| formula | symmetry | method | computed VBM–CBM gap [eV] | experiment |
|---|---|---|---|---|
| tetragonal Li5MnN4 | I-42m | hybrid DFT (HSE06) | 1.75 | - |
| Tl2PtSe2 | Pbam | hybrid DFT (HSE06) | 0.32 | - |
| orthorhombic ZnScInS4 | Imma | DD-r2SCANH with spin-orbit coupling | 2.65 | - |
| rhombohedral LiPF6 (lithium hexafluorophosphate) | R3 | hybrid DFT (HSE06) | 10.68 | - |
| Tl2CdBr4 | P21 | r2SCAN+rVV10 | 3.36 | - |
| orthorhombic KInSn2 | Cmcm | DFT (r2SCAN) | 0.00 | - |
| KNbCl6 | P-6c2 | hybrid DFT (HSE06) | 3.43 | - |
| orthorhombic SiC (silicon carbide) | Pbca | hybrid DFT (HSE06) | 3.54 | SiC (4H, P63mc): band gap 3.23 eV (approximate) |